Calculated properties

formula & system & theory & remark & ¹⁷O C_Q [MHz] \\
\hline
low-density non-crystalline InGaZnO$_{4}$ (mass density 5.24 g/cm³) & O atom (bonded to 3 In and 1 Zn; 2.65 Å from the defect) at an O vacancy holding one H (charge +1; as H on metal; the missing O was bonded to 2 In and 2 Zn; nearest metals In at 2.2 Å, Zn at 2.3 Å, Zn at 3.2 Å, In at 3.3 Å and Ga at 3.5 Å) & HSE06 on r2SCAN geometries & such values missed their lab check; a learned potential made the glass; includes a lasting rearrangement of the glass; the sign means little, as η is near 1 & 2.05 \\